formula & space group & system & theory & remark & result \\
\hline
V_N–Cl complex near the interface of SiO$_2$ with Si$_3$N$_4$ & - & 1.1 Å deep in a-SiO$_2$, measured from interface 1 & DFT-r2SCAN & one site in one model; the same calculation in HSE06 missed its lab check & (+2/0) charge transition level above the VBM of amorphous Si$_3$N$_4$ 1.42 eV \\
monoclinic ZrO2 & P21/c & Ga on Zr's site next to interstitial F, in its lowest form at each charge & DFT-HSE06 & not checked against measurements & relaxation volume in charge state -2 with the Fermi level at the valence band maximum -2.9 Å3; relaxation volume of the defect with charge -2, electron chemical potential at the CBM -1.7 Å3; biaxial strain coefficient of the formation energy ((001) plane, tensile strain positive) in charge state -2, Fermi energy at the valence-band maximum 54 meV/%; linear coefficient of E$_f$(ε) for uniaxial stress in the [100] direction, ε > 0 in tension, charge state -2, ε$_F$ at the VBM 61 meV/% \\